Computed values

## wurtzite BeSe
r2SCAN results
average electron effective mass: 0.39 mₑ